DFT results

Task: estimate the TASK result for H_i near the amorphous SiO2/amorphous InGaZnO4 interface, model 2 (z = 5.0 Å into a-SiO2 (z = 0 at interface 2), nearest bonded atoms 1 O at q = +1 and 1 Si at q = -1) (remark: one site in one model; the same calculation in HSE06 missed its lab check).
Answer: U_eff (q = 0) -3.82 eV

Task: estimate the r²SCAN+rVV10 result for an Ni atom adsorbed on free-standing graphene containing a divacancy with 4 O-for-C substitutions around its edge (at its landing site).
Answer: Bader partial charge of nickel 0.81 e and shortest Ni–O interatomic distance 1.93 Å

Task: estimate the r²SCAN+rVV10 result for the reaction SiH2Cl2(g) → SiHCl2* + H* (dissociative adsorption) at the two atoms of one dimer (bare Si and bare Si) on clean Si(001)-2×1 having a lone gallium atom in the subsurface position just under the site (surface supercell of 2.36 nm²).
Answer: d(Si–Si) at the TS (bond formed) 2.82 Å, transition-state interatomic distance of the H–Si bond made in the reaction 1.67 Å, TS bond length of the Si–H bond that is cleaved 1.61 Å and lower bound on the magnitude of the imaginary frequency at the transition state 75 cm-1

Q: What does rev-vdW-DF2//r²SCAN+rVV10 give for the reaction Si(nBu)(OH)3 → C4H11O3Si* + H* (by O-H scission, opening one of the surface's Si-O bonds; Si(nBu)(OH)3 = butyltrihydroxysilane) on amorphous SiO2 with 4.1 OH per nm² (1.45 nm² cell) (remark: not checked against measurements; one patch of a glass that a learned potential made; the slab has a lower form)?
A: The reaction energy from the separated reactants to the adsorbed products, with the surface annealed is -1.49 eV.

Task: estimate the ωB97M-V//ωB97X-D3(BJ) result for the gas-phase dissociation SeHF⁻ → SeF⁻ + H (remark: not checked against measurements).
Answer: dissociation energy at 0 K 1.93 eV

Q: What does r²SCAN+rVV10 give for the CH4 adsorption complex on OH-covered amorphous InGaZnO4, with 6.9 OH groups/nm² (coverage 0.86 × 10¹⁴ cm⁻², molecular state) (remark: one small patch, and a learned potential made the glass; the surface is metastable, as it has a lower form)?
A: The E_def(surface) is 0.05 eV, the energy cost of distorting the adsorbate from its free geometry to its adsorbed geometry is 0.00 eV, the adsorbate-surface interaction energy relative to the deformed fragments is -0.32 eV, the nonlocal correlation contribution to the adsorption energy (dispersion) is -0.15 eV, the change in zero-point energy upon adsorption is 0.05 eV and the maximum harmonic frequency of the adsorbate is 3124 cm-1.

Task: estimate the DD-r²SCAN result for vanadium incorporated on the Hf sublattice in monoclinic HfO2 (lowest-energy configuration for each charge state) (remark: not checked against measurements).
Answer: acceptor ionization energy (0/−) 2.68 eV, d(E_T − E_V)/dp, 0/-1 level 24 meV/GPa and linear pressure coefficient of E_CBM − ε(0/-1) -16 meV/GPa

Task: estimate the rev-vdW-DF2 result for the CNH2* → NH2* + C* step on the tetragonal MoSi2(112) surface with Si termination (remark: not checked against measurements; the surface itself rearranges).
Answer: reaction energy for separately adsorbed reactants and products -0.27 eV

Q: What does PBE0-D3(BJ)//ωB97X-D3(BJ) give for the polar dissociation of an isolated SF4Cl molecule to SF4⁺ and Cl⁻ by electron impact (remark: not checked against measurements)?
A: The thermochemical reaction threshold ΔE(0 K) is 8.45 eV.

Task: estimate the GGA-PBEsol result for the band of the Si-H stretch of SiH bonded to three C (mixed with the Si-H stretch of SiH3 bonded to C; the lower in wavenumber of 2 such; 2 modes per cell) at the reacting site after the step SiH4(g) → SiH3* + H* (at two bonded surface atoms (bare Si and bare C)) on 4H-SiC(11-20) slab with H atoms on the remaining surface sites (simulation cell of 1.1 nm²) (remark: the product may have lower forms).
Answer: harmonic band position averaged over modes with intensities as weights 2086 cm-1

Task: estimate the harmonic transition-state theory on RPBE//rev-vdW-DF2 result for BCl* + H* → HCl* + B* on W(110) (remark: the path may rise further; only an estimate, as no saddle converged).
Answer: log10(k_f/s⁻¹) at 200 °C, per site at unit coverages -6.5, log10(k_f/s⁻¹) at 300 °C, per site at unit coverages -2.8 and log10(k_f/s⁻¹) at 400 °C, per site at unit coverages -0.2

Q: What does HSE06 on r²SCAN geometries give for a Ga atom (bonded to 4 O; 1.90 Å from the defect) at an O vacancy (charge 0; the missing O was bonded to 1 In and 2 Ga; nearest metals Ga at 1.6 Å, Ga at 1.9 Å, In at 2.0 Å, Ga at 3.2 Å and In at 3.2 Å) in a-In-Ga-O (cation ratio In:Ga = 3:1) (remark: such values missed their lab check; a learned potential made the glass)?
A: The nuclear quadrupole coupling constant C_Q of ⁷¹Ga is -29.3 MHz.

Q: What does TASK on r²SCAN geometries give for SnO2:Bi (P42/mnm, 4.17% of the Sn sublattice, [Bi] = 1.1×10²¹ cm⁻³) (without spin-orbit coupling, periodic arrangement of neutral dopant atoms, undoped bulk r2SCAN cell dimensions) (remark: not checked against measurements; its carriers are neither clearly free nor bound)?
A: The computed mean energy of the minority-spin Bi s level in the gap (above the valence band edge) is 2.18 eV, the computed bottom of the minority-spin Bi s level in the gap (above the valence band edge) is 1.87 eV, the computed top of the minority-spin Bi s level in the gap (above the valence band edge) is 2.27 eV, the filling of the minority-spin Bi s level in the gap is 0.0 % and the share on Bi of the minority-spin Bi s level in the gap is 32 %.

Q: What does r2SCAN meta-GGA give for Ru (P63/mmc, No. 194) (compression ∥ [0001], all other σ_ij = 0)?
A: The true compressive stress at 12% compression is 69.4 GPa, the true compressive stress at 14% compression is 72.6 GPa, the true compressive stress at 16% compression is 70.7 GPa and the true compressive stress at 18% compression is 51.5 GPa.

Task: estimate the scalar-relativistic r²SCAN result for a free pair of neutral nitrogen and gallium atoms (classical trajectories on the repulsive branch of the lowest potential curve found, Ga impinging on stationary N, laboratory impact energy) (remark: not checked against measurements).
Answer: elastic stopping cross section at 598 eV 365 eV Å², elastic stopping cross section at 1793 eV 612 eV Å², elastic stopping cross section at 5978 eV 983 eV Å² and elastic stopping cross section at 17933 eV 1290 eV Å²

Task: estimate the optB88-vdW//r²SCAN+rVV10 result for the reaction [C5H4N]* + Ru(EtCp)2 → EtCp* + [C5H4N]Ru(EtCp)* (Ru(EtCp)2 = bis(ethylcyclopentadienyl)ruthenium) at a full inhibitor layer of pyridine (bound by pyridine → C5H4N* + ½ H2; 4.7 per nm²), less one molecule per cell, on clean copper (111) surface (supercell area of 1.48 nm²) (remark: not checked against measurements; from a constrained structure, not a true saddle).
Answer: apparent barrier (transition state vs. separated reactants) 3.78 eV and activation energy from the adsorbed state 4.90 eV